At the PBEsol level, HfAu₂Al intermetallic (P6₃/mmc) shows an E_form of -0.5 eV atom⁻¹.
At the r2SCAN level, PtIrAl₂ intermetallic (Fm3̄m) shows an E_form of -1.0 eV atom⁻¹.